{"formula": "MnCuAgCl₆", "sg": "P3̄1c, No. 163", "xc": "DFT-HSE06", "sizes of the largest moments within atomic spheres (Mn) [μB]": 4.42, "sizes of the largest moments within atomic spheres (Cu) [μB]": 0.76, "sizes of the largest moments within atomic spheres (Ag) [μB]": 0.12, "sizes of the largest moments within atomic spheres (Cl) [μB]": 0.12}